First-principles data

rev-vdW-DF2 run on AlH(CH3CH(CH3)O) adsorbed at the Al-terminated (110) face of Al3Ti finished: shortest adsorbate-to-substrate Al–Ti bond distance = 2.69 Å, shortest bond from adsorbate Al to surface Al = 2.82 Å, shortest adsorbate-to-substrate O–Al bond distance = 1.88 Å, d_C–C of the adsorbed species = 1.52 Å, Al-O bond length of the adsorbed species = 1.87 Å, C-O bond length of the adsorbed species = 1.46 Å
transition-state theory on r2SCAN+rVV10 run on 4H-SiC(000-1) with an adlayer of H, reaction SiH2Cl2(g) + H* → SiH2Cl* + HCl(g) (exchange with a surface group; the two bonds swap partners) at a surface C atom, 0.98 nm² surface cell (remark: not checked against measurements) finished: decadic logarithm of the rate of passage over the barrier (s⁻¹ per empty site) starting from gas at 1 Torr and 1100 °C = -6.5, decadic logarithm of the rate of passage over the barrier (s⁻¹ per empty site) starting from gas at 1 Torr and 1350 °C = -5.1, decadic logarithm of the rate of passage over the barrier (s⁻¹ per empty site) starting from gas at 1 Torr and 1600 °C = -4.1
r2SCAN+rVV10 run on polar orthorhombic (Pca21) HfO2 with Ba on 3.12% of the cation sites and compensating vacancies on 1.56% of the O sites, stress-free, one quasi-random Hf31BaO63 cell, single domain, axis 1 the long one and 3 along the polarization as counted from fluorite (remark: not checked against measurements) finished: piezoelectric modulus e33 = -1.41 C/m2, piezoelectric modulus e31 = -1.59 C/m2, piezoelectric modulus e32 = -1.61 C/m2, piezoelectric modulus e15 = -0.25 C/m2, piezoelectric modulus e24 = 0.55 C/m2
r2SCAN with HSE06 band edges run on orthorhombic hafnium zirconate (HfZrO4) (Cmmm), Ge substitutional on Zr (Ge_Zr) (remark: such peaks were too low in GaN) finished: emission peak energy for radiative hole capture in charge state -2 = 2.27 eV
HSE06 + transition-state theory with r2SCAN prefactors run on an O vacancy in amorphous In-Ga-Zn oxide (In:Ga:Zn = 2:1:2), mean over samples (remark: a learned potential made the glass; not checked against measurements) finished: activation energy of diffusion for the defect in the +2 charge state, 100–400 °C = 1.39 eV
transition-state theory on RPBE with r2SCAN+rVV10's prefactor run on single copper adatom on Mo(110) whose surface layer is a quarter Zr (remark: not checked against measurements; the added element's arrangement is assumed) finished: adatom hop rate per path along the easy diffusion direction at 25 °C = 1500 s⁻¹, adatom hop rate per path along the easy diffusion direction at 100 °C = 110000 s⁻¹, adatom hop rate per path along the easy diffusion direction at 250 °C = 1.5e+07 s⁻¹, adatom hop rate per path along the easy diffusion direction at 400 °C = 2.3e+08 s⁻¹
LAK on r2SCAN geometries run on amorphous phase of In-Ga-Zn-O with 3:1:2 cation stoichiometry, O atom (bonded to 1 In, 1 Ga and 1 Zn at 1.81 to 2.17 Å) (the lower in coupling of 2 such), quenched structure 7, no defects (remark: such values missed their lab check; a learned potential made the glass) finished: C_Q(¹⁷O) = 4.14 MHz
binary-encounter-Bethe (BEB) theory on Hartree-Fock orbitals with an ωB97M-V threshold run on gaseous AsS, name: arsenic monosulfide (remark: not checked against measurements) finished: total electron ionization cross section at 8 eV = 0.00913 Å², total electron ionization cross section at 10 eV = 0.339 Å², total electron ionization cross section at 12 eV = 0.856 Å², total electron ionization cross section at 15 eV = 2.29 Å², total electron ionization cross section at 20 eV = 4.19 Å², total electron ionization cross section at 30 eV = 6.39 Å²